Computed values

Calculations on Ni_Si in 4H-SiC in P6_3mc (4H polytype, charge 0, spin 1, on the hexagonal site of Si, about Cs symmetry, nucleus: C with 3 Si at 1.87 to 1.91 Å and 1 Ni at 1.95 Å, 1.95 Å from the atom with the most spin, mean of 2 alike) with r²SCAN on HSE06 geometries (remark: in a test radical the isotropic part was over 25% off the all-electron value) yield an isotropic ¹³C hyperfine coupling a of 7.52 MHz and an axial ¹³C hyperfine coupling b (A∥ = a + 2b) of -3.57 MHz.